Q: What does HSE06 + SOC give for conduction electrons in cubic barium metatitanate?
A: The thermopower at 900 K for a doping level of 1e+18 cm⁻³ is -755 uV/K, the thermopower at 900 K for a doping level of 1e+19 cm⁻³ is -557 uV/K, the thermopower at 900 K for a doping level of 1e+20 cm⁻³ is -360 uV/K and the thermopower at 900 K for a doping level of 1e+21 cm⁻³ is -171 uV/K.